Formula; Space group; Case; Theory; Remark; Result
aqueous cleavage of the Si-O bond of Si(OSiH3)(OH)2-OSiH3 (a cluster model of SiO2) by water (helped by acetic acid); -; associative attack at 1 molar etchant, with 3 more water molecules included explicitly; ωB97M-V/SMD//B3LYP-D4; "this method missed its lab check; in ωB97M-V/SMD it lies below a neighboring minimum, so is no barrier from that side"; "G_rel of the 2nd TS (H transfer, 25 °C, reference: reactants at infinite separation) 79.4 kJ mol⁻¹; free energy of the third activated complex (H transfer) relative to the sum of the individual reactant free energies at 25 °C 75.5 kJ mol⁻¹; G(TS4) − G(separated reactants) for Si-O cleavage at 25 °C 74.5 kJ mol⁻¹"
gaseous AlMe2(nBu)⁺; -; doublet, cation of: butyldimethylaluminium; ωB97X-D3(BJ); -; "Hirshfeld charge on Al 0.62 e; Hirshfeld group charge of each methyl ligand -0.07 e; Hirshfeld charge on the butyl ligand 0.53 e; Hirshfeld Nα − Nβ for the Al atom 0.13; Hirshfeld spin population per CH3 ligand 0.05; Hirshfeld spin population on the butyl ligand 0.77"
Rh₃Nb; P6₃/mmc; geometry optimized at the r²SCAN level; HSE06; -; vF (Fermi-surface average) 6.55 ×10⁵ m/s
oxygen vacancy in amorphous InGaZnO₄ (cooling rate 270 K/ps); -; average over samples; HSE06; "a learned potential made the glass; not checked against measurements; the RPA puts such levels lower in energy"; defect level +2/0 below EC (positive = below the CBM), with each charge state at its minimum-energy site -0.12 eV
bare Cu(111); -; Cl atom (bonded to 3 Cu of the surface) of reacted SiMeCl3 (split into CH3Cl2Si (on Cu) and Cl (on Cu)), coverage 1.14 per nm²; r²SCAN+rVV10; other products may be lower; "shortest Cl–Cu bond length to the surface 2.36 Å; longest Cl–Cu bond length to the surface 2.39 Å; z − z(top heavy atom of the adsorbate-free surface) 1.9 Å"
HfO₂ with the monoclinic P21/c structure, Al acceptors on 12.5% of the cation sublattice, O-site vacancies (3.12%) providing charge compensation; -; film constrained in plane to the (111) net of the polar phase, biaxially strained by -2%, own lowest-energy orientation, alloy modeled by one Hf₂₈Al₄O₆₂ SQS; PBEsol; not checked against measurements; "average clamped static dielectric constant 19.3; static relative permittivity perpendicular to the film, strain fixed, long axis ~55° and twofold axis ~55° from the normal, normal in its acute angle 18.9; ⟨ε∞⟩ 4.74; minimum principal value of the static relative permittivity tensor at fixed strain 14.5; second-largest principal static permittivity at constant strain 19.6; largest principal static εr at constant strain 23.8"
hydroxylated monoclinic HfO2(001), with 7.6 bridging OH per nm²; -; band of the O-H stretch of hydrogen-bonded OH bonded to two Hf (3 modes per cell) at the reacting site before the step O-H* + HfCl4 → O-HfCl3* + HCl, 1.1 nm² cell; r²SCAN+rVV10; -; "mean length of the bonds involved in the stretch 0.981 Å; interatomic force constant along the bond axis, from the Cartesian Hessian 40.7 eV/Å²; dHB(H···O) 1.96 Å"
gas-phase dissociative electron attachment e⁻ + AsH2Ph → AsH2 + Ph⁻; -; -; PBE0-D3(BJ)//ωB97X-D3(BJ); not checked against measurements; 0 K thermochemical limit for the reaction 2.13 eV
β-Ga₂O₃; -; (N(O)–Cl(O)) defect complex, ground-state structure at each charge state q; r2SCAN; "the pair may not be bound; not checked against measurements"; "defect relaxation volume in charge state +2 at EF = E_VBM 14.5 Å^3; ΔV_rel (q = +2, EF = EC) 28.9 Å^3; strain derivative of the defect formation energy, dE_f/dε, for biaxial tension in the (001) plane, q = +2, EF at the VBM -294 meV/%; strain derivative of the defect formation energy under uniaxial tension along [100], charge state +2, Fermi level at the VBM -102 meV/%"
the aqueous cleavage of the Si-O bond of SiF3-OSiH3 (a cluster model of SiO2) by HF with H3PO4; -; 3 further explicit waters, etchant at 1 mol/L, its parts already together, associative path; LC-ωPBE-D3(BJ)/SMD//B3LYP-D4; "this method missed its lab check; in ωB97M-V/SMD it lies below a neighboring minimum, so is no barrier from that side"; G_rel of the 3rd TS (2 H transfers, T = 25 °C, separated reactants as reference) 6.9 kJ mol⁻¹
LaSi₂; I4₁/amd; Laᵢ, most stable open-site configuration found, dumbbells excluded; RPBE + dilute-defect thermodynamics; not checked against measurements; "apparent activation energy of defect formation at 300 °C in the perfectly stoichiometric compound 7.37 eV; effective defect formation energy E_f,eff from the local Arrhenius slope of concentration at 300 °C, off-stoichiometric with 0.2 at.% excess La 5.93 eV; effective defect formation energy E_f,eff from the local Arrhenius slope of concentration at 300 °C, off-stoichiometric with 0.2 at.% excess Si 8.14 eV"
Ti₂N; P4₂/mnm; Si hopping between interstitial positions; r2SCAN; -; "μ(Si) at the transition state 0.0 Bohr magnetons; transition-state relaxation volume 13.1 Å^3; shortest Si-Ti interatomic distance at the saddle point 2.21 Å; shortest Si-N interatomic distance at the saddle point 2.60 Å"
monoclinic (P21/c) Hf0.5Zr0.5O2 with Mg on 3.12% of the cation sites and W on 3.12% of the cation sites; -; stress-free, one quasi-random Hf15Zr15MgWO64 cell; PBEsol; not checked against measurements; ⟨ε∞⟩ 5.18
diamond cubic Si; -; (Feᵢ–In(Si)) defect complex, charge 0, spin 3/2, about C2v symmetry, nucleus: Si with 3 Si at 2.33 to 2.34 Å, 1 Fe at 2.45 Å and 1 In at 2.62 Å, 2.45 Å from the atom with the most spin, mean of 2 alike; HSE06; -; "net spin within the atom's Voronoi cell 0.049 electrons; l = 1 component of the spin population in the atom's PAW sphere 0.020 electrons; integrated d spin density inside the atomic PAW sphere -0.001 electrons"
monoclinic (P21/c) ZrO2 with Gd on 3.12% of the cation sites and F on 1.56% of the anion sites; -; stress-free, one quasi-random Zr31GdO63F cell; LDA; not checked against measurements; ⟨ε∞⟩ 5.24
SiO₂ on Si₀.₇₅Ge₀.₂₅(001) coherently strained to Si; -; Si dangling bond (backed by two Si and one Ge, a model of the Pb1 centre) near the interface, 1.0 Å into the Si0.75Ge0.25 from interface 1, total charge 0, reaction: Si• + HF → Si-F + H; r²SCAN+rVV10 + transition-state theory with a kT/h prefactor; "one path at one site in one model; a route with other bond changes is lower; an end point may not be fully relaxed; more than one step, with one saddle converged; the path dips below its start; not checked against measurements"; "decadic logarithm of the forward rate constant in 1/s, corrected for zero-point energy, at 125 °C -6.2; decadic logarithm of the forward rate constant in 1/s, corrected for zero-point energy, at 400 °C 1.8"